Computed values

| compound | symmetry | system | theory | result |
|---|---|---|---|---|
| Al2N3Sc | No. 38 | - | PET-OMAD-S (machine-learned potential) | VRH shear modulus G 83.42 GPa; E_Hill 218.3 GPa; Hill-averaged Poisson ratio 0.309; longitudinal sound speed in the polycrystalline material 9.209 km/s; shear sound speed (polycrystalline) 4.845 km/s; Debye temperature Θ_D from the average sound velocity 725.8 K |
| AgBiNa2S4 | No. 112 | P-4 order with 67% unlike pairs | PET-OMAD-S (machine-learned potential) | VRH shear modulus G 7.07 GPa; E_Hill 19.71 GPa; highest zone-center phonon frequency of the computed cell 308.6 cm⁻¹; Hill-averaged Poisson ratio 0.394; longitudinal sound speed in the polycrystalline material 3.287 km/s; shear sound speed (polycrystalline) 1.376 km/s |